DFT results

TASK predicts that CaCu2As2 [P-3m1] has a density of states N(E) averaged over approximately EF ± 0.2 eV of 0.571 states/eV per atom.
LDA predicts that the point defect Br_Se (site 2 of 2) in CrV2S4Se2 [P3m1] (sublattice concentration 1/8) (remark: doubtful: the moment doesn't fit the electron count, so bands are partly filled on this k-mesh) has a total spin magnetic moment of the cell of 6.128 μ_B and a maximum site-projected spin moment of 0.769 μ_B.